1. α-cristobalite SiO2(101) with 4.9 single silanols per nm², band of the Si-O stretch of OH bonded to Hf and Si (one mode per cell) at the reacting site after the step Hf-O-H* + Ti(OMe)4 → Hf-O-Ti(OMe)3* + MeOH (earlier: HfCl4 binds at O-H and loses Cl as HCl, then H2O replaces the grafted group's Cl with OH, releasing HCl (three times)), 1.6 nm² cell: PBEsol (remark: such values missed their lab check in r2SCAN+rVV10; the product may have lower forms) wave number (harmonic) 829 cm^-1